BAl3P3As (P3m1) by r2SCAN meta-GGA => transverse speed of sound in a polycrystal 4.284 km/s, elastic Debye temperature 532.4 K